DFT results

| crystal | symmetry | system | method | remark | surface energy [J/m²] |
|---|---|---|---|---|---|
| ScW2AlB4(0001) surface | P63/mmc | - | r²SCAN | - | 2.56 |
| AcCuSb2(103) surface | I4/mmm | - | r2SCAN+rVV10 | - | 0.95 |
| TaBe(021) surface | Cmcm | - | r²SCAN | - | 3.14 |
| Ba12Zn12PdZrS28 | I4/m | (100) surface | r²SCAN | - | 0.61 |
| MgMoO4 | P-1 | (010) surface | r2SCAN+rVV10 | - | 0.66 |
| PdP4F12(110) surface | I-43m | - | r2SCAN+rVV10 | - | 0.10 |
| Au2Hf2Ti2N3(0001) surface | P-3m1 | - | r²SCAN | - | 1.03 |
| LaCo9Ge4(101) surface | I4/mcm | - | r²SCAN | - | 1.82 |
| BiSbSe2S2(131) surface | Cmc21 | - | r2SCAN+rVV10 | - | 0.42 |
| TiCoRh2(110) surface | P4/mmm | - | r²SCAN | - | 2.52 |
| Bi2Mo3O12 (dibismuth trimolybdenum dodecaoxide) | Pba2 | (001) surface plane | r²SCAN | - | 0.33 |
| Ca7Mn16BeAs16 | Cm | (201) surface | r²SCAN | - | 0.60 |
| TaIrSi(311) surface | F-43m | - | r²SCAN | may be polar | 2.93 |
| Fe4As5Te3(001) surface | P1 | - | r²SCAN | - | 0.78 |
| BaTbCuTeS2(011) surface | Pnma | - | r²SCAN | - | 0.56 |
| K2Cd3Te4(321) surface | Pnma | - | r2SCAN+rVV10 | perhaps lowered by a distortion | 0.40 |
| IrSiTe(111) surface | C2/c | - | r2SCAN+rVV10 | - | 1.33 |
| double perovskite BYNO(100) surface | - | - | r²SCAN | - | 1.09 |
| Sc7Al9O24 | Cm | (241) surface | r²SCAN | - | 1.68 |
| BaCa2H6 | P-62m | (11-22) surface | r²SCAN | - | 0.38 |
| TlBaBiTeO6 | F-43m | (100) surface | r2SCAN+rVV10 | - | 0.92 |
| BaMn4O8(121) surface | I4/m | - | r²SCAN | - | 0.66 |
| Sr3RhPt2Sn3 | P-62m | (11-20) surface | r²SCAN | - | 0.84 |
| CaLaCu4(10-12) surface | P6/mmm | - | r²SCAN | - | 0.89 |
| Sr2Ru3O10(102) surface | P1 | - | r²SCAN | may be polar | 0.63 |
| Na3Ta8N12(0001) surface | P-31m | - | r²SCAN | - | 1.18 |
| Ta4PtZn2(30-32) surface | P6/mmm | - | r²SCAN | - | 2.56 |
| Al2W3N6(131) surface | Cm | - | r²SCAN | - | 1.66 |
| CaV3O8 | C2/m | (11-2) surface | r²SCAN | - | 0.45 |
| LaMoN3(110) surface | C2/c | - | r²SCAN | - | 0.84 |
| FePd2 | P-3m1 | (01-11) surface | r²SCAN | - | 1.53 |
| Na3Sc7Zr3S15(152) surface | Cm | - | r²SCAN | - | 0.54 |